Q: What does r2SCAN give for In3Ag5 in C2/c?
A: The formation energy from the elements is -0.04 eV/atom.

Task: estimate the r2SCAN result for ZnCuPdSc in F-43m.
Answer: formation energy from the elements -0.51 eV/atom

Q: What does r2SCAN give for Ni7CoFe4 in P-1?
A: The formation energy from the elements is -0.06 eV/atom.

Task: estimate the r2SCAN+rVV10 result for C16H12CdN10O6 in P-1.
Answer: formation energy from the elements -0.01 eV/atom

Task: estimate the r2SCAN result for Pd3Ni3Mn2 in Pmmm.
Answer: formation energy from the elements -0.24 eV/atom

Q: What does r2SCAN+rVV10 give for Ce6PaS12 in R-3?
A: The formation energy from the elements is -2.25 eV/atom.

Task: estimate the r2SCAN result for BiIrY in P-62m.
Answer: formation energy from the elements -0.70 eV/atom

Task: estimate the r2SCAN result for Zn4Rh5Sc in P4/mmm.
Answer: formation energy from the elements -0.57 eV/atom

Task: estimate the r2SCAN+rVV10 result for MgCa2BaTe4 in Cmcm.
Answer: formation energy from the elements -1.71 eV/atom

Task: estimate the r2SCAN+rVV10 result for Sn2Zr3S8 in C2/m.
Answer: formation energy from the elements -1.35 eV/atom

Q: What does r2SCAN+U give for NiRbSbF6 in P3?
A: The formation energy from the elements is -2.52 eV/atom.

Task: estimate the r2SCAN result for AuY2 in Pnma.
Answer: formation energy from the elements -0.71 eV/atom